Q: What does r2SCAN give for CaRhTeO6 [P-31c]?
A: The m<sub>h</sub>* (ab plane) is 3.0 m_e and the m<sub>h</sub>* (∥ c) is 10 m_e.

Q: What does r²SCAN+rVV10 shifted to the HSE06 gap give for Cs<sub>2</sub>LiCaBr<sub>5</sub> [Cmc2<sub>1</sub>]?
A: The direct absorption edge (α = 1 μm⁻¹) is 5.73 eV, the calculated optical absorption onset relative to E<sub>g</sub> is 0.19 eV, the direct absorption edge (α = 10 μm⁻¹) is 6.49 eV, the 589 nm absorption coefficient due to k-conserving transitions is 0.00 per μm and the ideal solar cell efficiency for a 0.5 μm thick absorber with direct absorption only is 0.0 %.

Q: What does r2SCAN give for LaMg<sub>3</sub>Cu<sub>8</sub> [R3m]?
A: The DOS at E<sub>F</sub> is 0.60 per eV per atom.

Task: estimate the r²SCAN shifted to the HSE06 gap result for CaTh(BO<sub>3</sub>)<sub>2</sub> [R-3].
Answer: refractive index for 589 nm light polarised normal to the c axis 1.77 and c-axis refractive index at 589 nm 1.71